PBEsol gives the (110) surface of In2AsSe [P4/mmm] a surface energy of 0.36 J m-2.
r2SCAN predicts that the (100) facet of monoclinic WCaSr$_{2}$O$_{6}$ has a surface energy of 1.20 J m-2.